Simulation summary

CsCuF6 (R-3m, No. 166) / DFT-r2SCAN / theoretical smallest direct gap: 1.28 eV
K2CuNbSe4 (Fddd) / r²SCAN+rVV10 / theoretical smallest direct gap: 2.03 eV
Ba2Cu2CoO2S2 (I4/mmm) / DFT-HSE06 / theoretical smallest direct gap: 2.36 eV
NaCo3O6 (Cm, No. 8) / r²SCAN+U / theoretical smallest direct gap: 1.78 eV
Fr2MgSnTe4 (Fddd) / DFT-HSE06 / theoretical smallest direct gap: 1.99 eV
BaTiWN4 (I-4, No. 82) / DFT-HSE06 / theoretical smallest direct gap: 3.18 eV / mass per unit volume: 5.31 g/cm3 / ΔE vs. competing phases: -29 meV atom⁻¹
Li3AlP2 (Ibam) / DFT-HSE06 / theoretical smallest direct gap: 2.42 eV / mass per unit volume: 1.85 g/cm3 [measured: Li3AlP2 (orthorhombic): density 1.866 g/cm³ (calculated from X-ray cell); Li3AlP2 (orthorhombic, Cmce): band gap 2.75 eV (approximate value)]
Ba2SbCl (R-3m, No. 166) / HSEsol / theoretical smallest direct gap: 1.49 eV / mass per unit volume: 4.63 g/cm3 / ΔE vs. competing phases: 75 meV atom⁻¹
NaScSe2 (P3m1, No. 156) / DFT-r2SCAN / theoretical smallest direct gap: 2.20 eV
CaPb2F6 (P-3m1, No. 164) / DFT-HSE06 / theoretical smallest direct gap: 6.16 eV / mass per unit volume: 6.43 g/cm3 / ΔE vs. competing phases: 18 meV atom⁻¹
CsCuCl2 (R-3m, No. 166) / DFT-HSE06 / theoretical smallest direct gap: 4.91 eV
AgBaLaTe3 (Cmcm, No. 63) / DFT-HSE06 / theoretical smallest direct gap: 1.86 eV